First-principles data

| compound | system | functional | remark | result |
|---|---|---|---|---|
| amorphous Ga2O3 | O atom (bonded to 3 Ga; 2.89 Å from the defect) (the lower in coupling of 2 such) at an O vacancy holding one H (charge +1; as H on metal; the missing O was bonded to 3 Ga; nearest metals Ga at 1.7 Å, Ga at 1.9 Å, Ga at 2.8 Å, Ga at 2.9 Å and Ga at 3.2 Å) | DFT (r2SCAN) | such values missed their lab check; a learned potential made the glass | ¹⁷O quadrupolar coupling constant C_Q 4.97 MHz; quadrupolar asymmetry parameter η_Q 0.37 |
| amorphous In-Ga-Zn oxide (In:Ga:Zn = 3:2:1) | O atom (bonded to 3 In and 1 Ga; to 2 In and 1 Ga without the defect; 2.60 Å from the defect) at an O vacancy holding one H (charge -1; as H on metal; the missing O was bonded to 2 In and 1 Ga; nearest metals Ga at 1.7 Å, In at 1.8 Å, In at 2.2 Å, Ga at 3.1 Å and Ga at 3.4 Å) | LAK on r2SCAN geometries | such values missed their lab check; a learned potential made the glass; it may ionize in a larger cell; metals trap two of the electrons, and in HSE06 such forms are almost never as stable as charge +1 | ¹⁷O quadrupolar coupling constant C_Q 3.28 MHz |
| amorphous In-Zn-O with In:Zn = 5:1 | O atom (bonded to 4 In at 2.08 to 2.47 Å), defect-free, melt-quenched sample 6 | r2SCAN with semicore states | such values missed their lab check; a learned potential made the glass | ¹⁷O quadrupolar coupling constant C_Q -3.32 MHz |
| amorphous In-Ga-O with In:Ga = 1:1 | O atom (bonded to 1 In and 2 Ga at 1.85 to 2.19 Å), defect-free, melt-quenched sample 5 | r2SCAN with semicore states | such values missed their lab check; a learned potential made the glass | ¹⁷O quadrupolar coupling constant C_Q 5.40 MHz |
| amorphous In-Ga-Zn oxide (In:Ga:Zn = 1:4:1) | O atom (bonded to 3 Ga; to 2 Ga without the defect; 3.53 Å from the defect) at an O vacancy with one H 2.5 Å away (charge +1; as H on metal; the missing O was bonded to 3 Ga; the metals nearest to the vacant site are Ga at 1.8 Å, Ga at 2.2 Å, Ga at 2.3 Å, Zn at 2.8 Å and Ga at 3.1 Å) | DFT (r2SCAN) | such values missed their lab check; a learned potential made the glass | ¹⁷O quadrupolar coupling constant C_Q -5.51 MHz; quadrupolar asymmetry parameter η_Q 0.76 |
| amorphous phase of In-Ga-Zn-O with 2:1:2 cation stoichiometry | O atom (bonded to 3 In and 1 Zn; 3.31 Å from the defect) at an O vacancy holding one H (charge -1; as H on metal; the missing O was bonded to 1 Ga and 3 Zn; nearest metals Zn at 1.7 Å, Ga at 2.1 Å, Zn at 2.5 Å, Zn at 2.8 Å and In at 2.8 Å) | LAK on r2SCAN geometries | such values missed their lab check; a learned potential made the glass; it may ionize in a larger cell; metals trap two of the electrons, and in HSE06 such forms are almost never as stable as charge +1 | ¹⁷O quadrupolar coupling constant C_Q -2.46 MHz |
| amorphous phase of In-Ga-Zn-O with 5:1:6 cation stoichiometry | O atom (bonded to 2 In and 1 Ga; 3.93 Å from the defect) at an O vacancy with one H 2.7 Å away (charge -1; as H on metal; the missing O was bonded to 1 In, 1 Ga and 1 Zn; the metals nearest to the vacant site are Ga at 1.6 Å, Zn at 1.7 Å, In at 2.3 Å, Zn at 3.2 Å and Zn at 3.7 Å) | LAK on r2SCAN geometries | such values missed their lab check; a learned potential made the glass; it may ionize in a larger cell; metals trap two of the electrons, and in HSE06 such forms are almost never as stable as charge +1 | ¹⁷O quadrupolar coupling constant C_Q 4.37 MHz |
| amorphous In-Ga oxide (In:Ga = 1:5) | O atom (neighbours Ga at 1.88 Å (which has 4 O), Ga at 1.88 Å (4 O), Ga at 1.94 Å (4 O); 2.22 Å from the defect) at an O vacancy (charge +2; the missing O was bonded to 2 In and 2 Ga; nearest metals Ga at 1.7 Å, Ga at 2.2 Å, In at 2.5 Å, In at 2.9 Å and Ga at 3.1 Å) | DFT (r2SCAN) | such values missed their lab check; a learned potential made the glass; includes a lasting rearrangement of the glass | ¹⁷O quadrupolar coupling constant C_Q 5.65 MHz; quadrupolar asymmetry parameter η_Q 0.49 |
| amorphous In-Zn oxide (In:Zn = 1:2) | O atom (bonded to 3 Zn; to 1 In and 3 Zn without the defect; 3.32 Å from the defect) at interstitial H (charge -1; as H on metal; nearest metals Zn at 1.6 Å, In at 1.9 Å, Zn at 2.1 Å, Zn at 2.6 Å and Zn at 3.2 Å) | HSE06 on r2SCAN geometries | such values missed their lab check; a learned potential made the glass; usually not the lowest form at this charge | ¹⁷O quadrupolar coupling constant C_Q -3.36 MHz |
| amorphous phase of In-Ga-Zn-O with 2:1:3 cation stoichiometry | O atom (bonded to 1 In and 2 Zn at 1.86 to 2.04 Å), defect-free, melt-quenched sample 3 | r2SCAN with semicore states | such values missed their lab check; a learned potential made the glass | ¹⁷O quadrupolar coupling constant C_Q 4.66 MHz |
| amorphous Ga-Zn-O with Ga:Zn = 1:5 | O atom (bonded to 4 Zn; 3.07 Å from the defect) at an O vacancy holding two H (charge 0; as two H on metals; the missing O was bonded to 4 Zn; nearest metals Zn at 1.6 Å, Zn at 2.1 Å, Zn at 2.1 Å, Zn at 2.7 Å and Zn at 3.5 Å) | DFT (r2SCAN) | such values missed their lab check; a learned potential made the glass; includes a lasting rearrangement of the glass | ¹⁷O quadrupolar coupling constant C_Q -1.30 MHz; quadrupolar asymmetry parameter η_Q 0.77 |
| InGaZnO4 in the amorphous phase | O atom (bonded to 2 In and 2 Zn; 2.78 Å from the defect) at an O vacancy with one H 2.3 Å away (charge -1; as H on metal; the missing O was bonded to 1 In and 2 Ga; the metals nearest to the vacant site are Ga at 1.5 Å, Zn at 1.6 Å, Zn at 2.3 Å, Ga at 2.5 Å and Ga at 3.0 Å) | LAK on r2SCAN geometries | such values missed their lab check; a learned potential made the glass; metals trap two of the electrons, and in HSE06 such forms are almost never as stable as charge +1 | ¹⁷O quadrupolar coupling constant C_Q 2.07 MHz |